Computed values

| compound | symmetry | functional | remark | r2SCAN electron-phonon coupling constant λ at a doping of 0.1 electrons per atom | Allen-Dynes logarithmic average frequency ω_ln for n-type doping of 0.1 carriers per atom, calculated with r2SCAN [meV] | r2SCAN-based critical temperature for superconductivity in anisotropic theory under n-type doping of 0.1 electrons per atom [K] | r2SCAN superconducting transition temperature at a doping of 0.1 electrons per atom [K] |
|---|---|---|---|---|---|---|---|
| trigonal HgP2 (mercury phosphide) | No. 164 | r2SCAN meta-GGA | - | 1.03 | 11.8 | 13.9 | 10.4 |
| triclinic In5SnSb3Te | No. 1 | r2SCAN meta-GGA | - | 0.93 | 3.9 | 2.8 | 2.7 |
| trigonal Li3YAs2 (lithium yttrium arsenide) | No. 164 | r2SCAN meta-GGA | - | 0.29 | 16.7 | 0.0 | 0.0 |
| rock-salt NaCl | Fm-3m | r2SCAN meta-GGA | - | 0.71 | 10.8 | 4.2 | 4.4 |
| orthorhombic ScAsTe | No. 62 | r2SCAN meta-GGA | - | 0.58 | 12.2 | 3.2 | 2.7 |
| tetragonal ordered GaSb0.5P0.5 | No. 122 | r2SCAN meta-GGA | - | 0.76 | 8.5 | 3.8 | 3.8 |
| rhombohedral ordered Cd0.8Zn0.2O | No. 160 | r2SCAN meta-GGA | - | 0.28 | 16.5 | 0.0 | 0.0 |
| cubic Zr-Au-In compound ZrAuIn | No. 216 | r2SCAN meta-GGA | - | 0.18 | 14.7 | 0.0 | 0.0 |
| monoclinic Ba5SrO6 (barium strontium oxide) | No. 12 | r2SCAN meta-GGA | - | 0.32 | 19.7 | 0.2 | 0.2 |
| orthorhombic MgCd2Se3 (magnesium cadmium selenide) | No. 44 | r2SCAN meta-GGA | - | 0.44 | 7.9 | 0.5 | 0.5 |
| chalcopyrite zinc silicon arsenide | No. 122 | r2SCAN meta-GGA | the doped crystal may be unstable | 0.80 | 13.8 | 7.1 | 6.9 |
| ReTe2 | P-1 | r2SCAN meta-GGA | - | 1.19 | 8.3 | 9.8 | 8.8 |